Computed values

| compound | case | theory | remark | Ti 2p3/2 BE shift from the substrate signal [eV] |
|---|---|---|---|---|
| bare TiN(100) | surface Ti atom (bonded to 5 N, and to 2 C of the adsorbate; 0.1 Å below the adsorbate-free surface's top heavy atom) beside intact adsorbed thiophene, coverage 0.86 per nm² | PBEsol ΔSCF on r²SCAN+rVV10 geometries | its lab check passed, but had no case like this | 0.11 |
| clean C54 TiSi2(001) surface | surface Ti atom (bonded to H and 7 Si, and to C and Ga of the adsorbate; level with the adsorbate-free surface's top heavy atom) beside reacted GaEt3 (split into C4H10Ga (on Si and Ti) and C2H5 (on Si and Ti)), surface concentration Γ = 0.64 nm⁻² | PBEsol ΔSCF on r²SCAN+rVV10 geometries | its lab check passed, but had no case like this; the thin slab distorts; the surface is metastable, as it has a lower form; other products may be lower | 0.45 |